First-principles data

r2SCAN gives CdZn4Se4Te (R3m) (+1.6% biaxial strain in the (11-20) plane) (remark: without LO-TO splitting) a top zone-centre optical mode of 225 cm⁻¹.